## In-Ga-Zn oxide (amorphous, 2:1:3 metal atomic ratio), Zn atom (bonded to 4 O; 3.75 Å from the defect) at an O vacancy (charge +2; the missing O was bonded to 2 In and 2 Zn; nearest metals In at 2.4 Å, In at 2.4 Å, Zn at 2.6 Å, Zn at 3.4 Å and Zn at 3.5 Å)
DFT-r2SCAN results
remark: such values missed their lab check; a learned potential made the glass
C_Q (e²qQ/h) of ⁶⁷Zn: 21.2 MHz
EFG asymmetry parameter η: 0.80

## In-Ga-Zn oxide (amorphous, 1:3:6 metal atomic ratio), Zn atom (neighbours O at 1.90, 1.96, 2.03 and 2.06 Å; nearest metal Ga at 2.75 Å; 2.36 Å from the defect) at interstitial H (charge +1; as a hydroxyl; nearest metals Zn at 2.4 Å, Zn at 2.4 Å, Zn at 2.6 Å, Ga at 2.8 Å and Zn at 2.8 Å)
DFT-r2SCAN results
remark: such values missed their lab check; a learned potential made the glass; includes a lasting rearrangement of the glass; the sign means little, as η is near 1
C_Q (e²qQ/h) of ⁶⁷Zn: 23.4 MHz
EFG asymmetry parameter η: 0.93

## amorphous indium-zinc oxide (1:2 In:Zn), Zn atom (bonded to 4 O; 2.24 Å from the defect) at an O vacancy (charge +2; the missing O was bonded to 1 In and 3 Zn; nearest metals Zn at 1.6 Å, Zn at 2.2 Å, Zn at 2.2 Å, In at 3.2 Å and In at 3.3 Å)
DFT-r2SCAN results
remark: such values missed their lab check; a learned potential made the glass; includes a lasting rearrangement of the glass
C_Q (e²qQ/h) of ⁶⁷Zn: 27.2 MHz
EFG asymmetry parameter η: 0.11

## amorphous Ga-Zn oxide (Ga:Zn = 1:5), Zn atom (bonded to 4 O; 3.79 Å from the defect) at interstitial H (charge -1; as a hydroxyl; nearest metals Ga at 2.4 Å, Zn at 2.4 Å, Zn at 2.8 Å, Zn at 3.0 Å and Zn at 3.1 Å)
LAK on r2SCAN geometries results
remark: such values missed their lab check; a learned potential made the glass; metals trap two of the electrons, and in HSE06 such forms are almost never as stable as charge +1; includes a lasting rearrangement of the glass
C_Q (e²qQ/h) of ⁶⁷Zn: 18.6 MHz

## amorphous indium-zinc oxide (1:3 In:Zn), Zn atom (bonded to 4 O; 2.16 Å from the defect) at an O vacancy holding one H (charge +1; as H on metal; the missing O was bonded to 1 In and 3 Zn; nearest metals In at 1.8 Å, Zn at 2.1 Å, Zn at 2.2 Å, Zn at 2.2 Å and In at 3.3 Å)
HSE06 on r2SCAN geometries results
remark: such values missed their lab check; a learned potential made the glass
C_Q (e²qQ/h) of ⁶⁷Zn: 14.0 MHz

## amorphous Ga-Zn oxide (Ga:Zn = 2:1), Zn atom (bonded to 4 O; 3.73 Å from the defect) at an O vacancy (charge +2; the missing O was bonded to 2 Ga and 1 Zn; nearest metals Zn at 2.6 Å, Zn at 3.0 Å, Ga at 3.1 Å, Ga at 3.2 Å and Ga at 3.6 Å)
DFT-r2SCAN results
remark: such values missed their lab check; a learned potential made the glass
C_Q (e²qQ/h) of ⁶⁷Zn: -17.8 MHz
EFG asymmetry parameter η: 0.71

## amorphous indium-zinc oxide (5:1 In:Zn), Zn atom (bonded to 5 O at 2.03 to 2.20 Å), undefected host, quenched structure no. 3
HSE06 on r2SCAN geometries results
remark: such values missed their lab check; a learned potential made the glass
C_Q (e²qQ/h) of ⁶⁷Zn: 18.4 MHz

## amorphous indium-zinc oxide (1:5 In:Zn), Zn atom (bonded to 4 O; 4.00 Å from the defect) at an O vacancy (charge +2; the missing O was bonded to 4 Zn; nearest metals Zn at 1.9 Å, Zn at 1.9 Å, Zn at 2.1 Å, Zn at 2.3 Å and Zn at 3.4 Å)
HSE06 on r2SCAN geometries results
remark: such values missed their lab check; a learned potential made the glass; includes a lasting rearrangement of the glass
C_Q (e²qQ/h) of ⁶⁷Zn: 14.2 MHz